Simulation summary

r2SCAN ΔSCF gives V$_{\mathrm{In}}$–W$_{\mathrm{In}}$ in indium gallium zinc oxide (P2/m, No. 10) (Ga and Zn ordered in rows, charge 0, on the In site with 6 O at 2.15 to 2.21 Å and the In site with 6 O at 2.17 to 2.23 Å, atom: In with 6 O at 2.06 to 2.43 Å, 3.3 Å from the defect) (remark: such values missed their lab check, which had only other elements) a core-level In 3d binding-energy shift (relative to the same site in the perfect crystal) of 0.40 eV, a core-level In 3d binding-energy shift (relative to the mean over In's sites in the perfect crystal) of 0.42 eV, an initial-state part of the In 3d shift (relative to the same site in the perfect crystal) of 0.44 eV and a final-state (screening) part of the In 3d shift (relative to the same site in the perfect crystal) of -0.04 eV.